Simulation summary

Calculations on dissolved Ga in Mo3Si (Pm-3n) (rich limits set by the pure elements or spontaneous vacancies, ignoring other compounds) with optB86b-vdW on r2SCAN geometries (remark: the same calculation in r2SCAN missed its lab check; this route is in doubt) yield a Q (V_Mo mechanism, equilibrium, Mo-rich, from the most stable site) of 6.25 eV and a Si-rich equilibrium activation enthalpy of diffusion via V_Mo, with its most stable site as the zero of energy of 4.21 eV.
With PBEsol on r2SCAN geometries, we obtain for dissolved Os in MoP (P-6m2) (rich limits set by the pure elements or spontaneous vacancies, ignoring other compounds) (remark: the same calculation in r2SCAN missed its lab check; this route is in doubt) a Q (V_Mo mechanism, equilibrium, Mo-rich, from the most stable site) of 6.32 eV, a Mo-rich equilibrium activation enthalpy of diffusion via V_P, with its most stable site as the zero of energy of 5.09 eV, a P-rich equilibrium activation enthalpy of diffusion via V_Mo, with its most stable site as the zero of energy of 4.79 eV and a Q (V_P mechanism, equilibrium, P-rich, from the most stable site) of 9.67 eV.
With RPBE on r2SCAN geometries, we obtain for Fe dissolved in MoSi2 (molybdenum disilicide) (I4/mmm, no. 139) (chemical potentials bounded by the elemental phases or spontaneous vacancy formation, competing compounds not considered) (remark: the same calculation in r2SCAN missed its lab check; may not be converged with the cell's size; this route is in doubt) a Q (V_Mo mechanism, equilibrium, Mo-rich, from the most stable site) of 9.42 eV and a Si-rich equilibrium activation enthalpy of diffusion via V_Mo, with its most stable site as the zero of energy of 7.85 eV.